Computed values

1. WSeCl4 in P-1: r²SCAN+D3(BJ) (remark: doubtful) hole effective mass (harmonic mean over directions) 2.032 m0
2. Al5P4As in I-4m2: PBEsol hole effective mass (harmonic mean over directions) 0.343 m0, isotropic shear modulus μ (Hill approximation) 44.44 GPa, VRH Young's modulus 113.3 GPa, elastic stiffness constant C11 152.3 GPa, elastic stiffness constant C12 35.82 GPa
3. SrPbWMoO8 in I-4: LDA hole effective mass (harmonic mean over directions) 2.375 m0
4. Al7N2P5 in R3m: PBEsol (remark: doubtful: the gap is so narrow that the bands may be inverted) hole effective mass (harmonic mean over directions) 0.384 m0